Co₃Ga₂Ge in Cmmm, (100)-oriented surface, non-spin-polarized by DFT-r2SCAN -> surface energy 1.09 J/m2